Simulation summary

The (110) facet of luzonite-type InGa3P4 (P termination above 2 Ga, from the bulk band edges) was studied in r²SCAN, where its electron affinity χ equals 4.0 eV.
The (11-20) surface of Zn5Se4S [R3m] (ending in Zn5Se4S over Zn5Se4S, from the bulk band edges) was studied in HSE06, where its electron affinity χ equals 3.8 eV.
Within HSE06, the (10-3) facet of LaErS3 [P21/m] (S termination above Er, ErS, LaS and S, from the bulk band edges) (remark: 4f levels left out) is found to have an electron affinity χ of 4.4 eV.
The (11-1) facet of AgInSeS [Cc] (Ag termination above S, from the bulk band edges) was studied in HSE06, where its electron affinity χ equals 4.8 eV.